r2SCAN with HSE06 band edges run on tetragonal LaBiCu₂O₂S₂ in P4mm, missing S atom, Wyckoff 1a (0, 0, 0.51), at the chemical potential limit that most favors the defect (remark: further charges may be stable) finished: defect formation energy ΔHD,q (q = +2, EF = EV) = 0.31 eV, defect formation energy ΔHD,q (q = 0, EF = EV) = 1.82 eV